## clean TiN(100) surface, surface Ti atom (bonded to 5 N, and to Cl of the adsorbate; 0.1 Å below the adsorbate-free surface's top heavy atom; one of 2 alike) beside reacted SiH2Cl2 (split into ClH2Si (on Ti) and Cl (on Ti)), θ = 0.86 nm⁻²
r2SCAN ΔSCF on r2SCAN+rVV10 geometries results
remark: its lab check passed, but had no case like this; other products may be lower
Ti 2p3/2 binding energy shift relative to the substrate peak: 0.24 eV
initial-state contribution to the Ti 2p3/2 core-level shift relative to the substrate peak: 0.35 eV
final-state relaxation term in BE(Ti 2p3/2) − BE(substrate Ti 2p3/2): -0.11 eV

## clean C54 TiSi2(001) surface, surface Ti atom (bonded to 8 Si, and to As of the adsorbate; level with the adsorbate-free surface's top heavy atom) beside intact adsorbed AsH3, θ = 0.64 nm⁻²
RPBE ΔSCF on r2SCAN+rVV10 geometries results
remark: its lab check passed, but had no case like this; the thin slab distorts; the surface is metastable, as it has a lower form; at best metastable, as a reacted form is lower
Ti 2p3/2 binding energy shift relative to the substrate peak: 0.35 eV